vdW-DF-cx gives Al5AuIrLa (space group Imm2, no. 44) a density of states within about 0.4 eV of the Fermi level of 0.334 states/eV per atom.
r²SCAN+SOC predicts that Hf4SiP (space group P4/mcc) (remark: doubtful: it includes the strain energy of another functional's geometry) has an energy of formation of -0.9 eV/atom.
r²SCAN predicts that neutral aluminum on the copper site (Al_Cu) in AlCu2Ta (space group P4/mmm, no. 123) (vs. pure elements, 32 atoms/cell) has a defect formation energy of 0.0 eV.
GGA-PBEsol gives NiPtY (space group P-62m, no. 189) an elastic constant C33 of 206.3 GPa, an elastic constant C44 of 55.34 GPa, a Poisson's ratio (Hill average) of 0.344, a longitudinal speed of sound in a polycrystal of 4.363 km/s, a transverse speed of sound in a polycrystal of 2.127 km/s and an elastic Debye temperature of 276.5 K.
HSE gives an indium-for-lead substitution (In_Pb) (site 1 of 3) in O12Pb3SrTi4 (space group Amm2, no. 38) (1 in every 6 substituted) (remark: doubtful: it includes the strain energy of another functional's geometry) a substitution energy of 0.8 eV.
PBEsol+DMFT gives NiPt5(10-10) (space group P-62m, no. 189) (t_film = 8.1 Å) a computed band gap of 0.0 eV.
GGA-PBEsol gives AuRhSr4 (space group P4/mmm, no. 123) an energy of formation of -0.3 eV/atom.
r²SCAN predicts that F6Fr2InNa(110) (space group Fm-3m, no. 225) (t_film = 9.5 Å) has a computed smallest direct gap of 5.695 eV.
DD-RSH-CAM predicts that ClHOSr (space group P6_3mc, no. 186) has a computed widest gap near the Fermi level of 8.894 eV and a computed gap between filled and empty levels of 8.894 eV.
GGA-PBEsol predicts that a neutral C-on-N antisite (next to 6 Ti) in HfTi3C2N2 (space group P4/mmm) (32-atom cell) has a density of states within about 0.4 eV of the Fermi level of 0.286 states/eV per atom.
HSE gives a neutral N vacancy in Ca2InBiN (space group P4/mmm) (30-atom cell, from the pure elements) (remark: doubtful: it includes the strain energy of another functional's geometry) a defect formation energy of -0.2 eV.
LDA gives Mo3Nb2Ta (space group Pmma, no. 51) a computed band gap of 0.0 eV.
GGA-PBEsol gives FeGaGe(010) (space group Fddd, no. 70) (t_film = 4.3 Å) a surface energy of 1.4 J/m2.
GGA-PBEsol predicts that the (001) surface of RbSrCl3 (space group Pnma) (3.8 Å film) has a surface energy of 0.3 J/m2.
r²SCAN predicts that the (100) surface of MgAgZn2 (space group I-4m2) (4.1 Å film) (remark: doubtful) has a density of states within about 0.2 eV of the Fermi level of 0.299 states/eV per atom.
r²SCAN+D3(BJ) gives Y3Sb2S (space group P-3m1) an energy of formation of -1.7 eV/atom.
r²SCAN+D3(BJ)-ATM+SOC predicts that Pt3Ag5 (space group R-3m) has a density of states within about 0.4 eV of the Fermi level of 0.407 states/eV per atom.
r²SCAN+rVV10 predicts that an arsenic-for-aluminum substitution (As_Al) (next to 3 C) in Al6C3N2 (space group R-3m, no. 166) (1 in every 18 substituted) has a substitution energy of 3.9 eV.
HSE predicts that Ag2Ga4Sc3(010) (space group C2/m, no. 12) (t_film = 8.8 Å) has a density of states within about 0.2 eV of the Fermi level of 0.303 states/eV per atom.
GGA-PBEsol gives Ga5NiPdSr(010) (space group Imm2, no. 44) (t_film = 14.2 Å) a density of states within about 0.2 eV of the Fermi level of 0.438 states/eV per atom.
r²SCAN gives a neutral Bi-on-Pd antisite (site 3 of 5) in Pd12Zn3Bi (space group P4/mmm) (32-atom cell) a density of states within about 0.4 eV of the Fermi level of 0.594 states/eV per atom.
GGA-PBEsol gives neutral germanium on the hafnium site (Ge_Hf) in C49 Ge2Hf (30 atoms per supercell) a mean outward shift of the defect site's first shell of neighbours of 0.011 Å and a largest shift of a host atom of 0.078 Å.
HISS gives Ga2NP(110) (space group Pmc2_1, no. 26) (t_film = 9.1 Å) (remark: doubtful: it includes the strain energy of another functional's geometry) a surface energy of 0.8 J/m2.
r²SCAN predicts that MgPd2 (space group Pnma, no. 62) has a volume of 15 Å³/atom.